Computed values

## ScGe<sub>2</sub>SbSeS<sub>4</sub> in Cm
PET-OMat-S (machine-learned potential) results
remark: doubtful: the cell and its end members may not have kept one structure
energy of mixing ΔE<sub>mix</sub> (reference states: ScGe<sub>2</sub>SbSe<sub>5</sub> and ScGe<sub>2</sub>SbS<sub>5</sub>, both in space group Cm): 4.097 meV per atom